{"formula": "MnPd14PtS16", "sg": "C2", "xc": "r2SCAN meta-GGA", "volume [Å^3/atom]": 17.5}
{"formula": "GdMoN3", "sg": "C2/c", "case": "(22-1) surface plane", "xc": "r2SCAN meta-GGA", "surface energy per unit area [J/m^2]": 1.29}
{"formula": "HfTaIr6", "sg": "Fm-3m", "xc": "r2SCAN meta-GGA", "crystal density [g/cm3]": 20.88, "decomposition energy ΔE_d (compound minus competing phases) [meV/atom]": -1, "E_coh [eV atom⁻¹]": 7.94, "total density of states (TDOS) at E_F [per eV per atom]": 0.47}
{"formula": "Tl4In2Cr3HfTi2Se16", "sg": "C2", "xc": "r2SCAN meta-GGA", "modulus of rigidity (G) [GPa]": 12, "Young's modulus of elasticity [GPa]": 33}
{"formula": "Sr3Ga3Ge2TaO14", "sg": "P321", "xc": "r2SCAN meta-GGA", "crystal density [g/cm3]": 5.42, "decomposition energy ΔE_d (compound minus competing phases) [meV/atom]": -19, "E_coh [eV atom⁻¹]": 5.58}
{"formula": "CoAlO3", "sg": "R-3", "xc": "r2SCAN meta-GGA", "bulk elastic modulus [GPa]": 263}
{"formula": "Hf2Ta4Rh5Ir2Sb7", "sg": "P1", "case": "interstitial He", "xc": "r2SCAN meta-GGA", "remark": "in a cell of 20 atoms", "volume occupied by a single inserted He atom [Å^3]": 2.4}
{"formula": "Ba4AsSe3", "sg": "I4/mmm", "xc": "r²SCAN+rVV10", "bulk elastic modulus [GPa]": 39}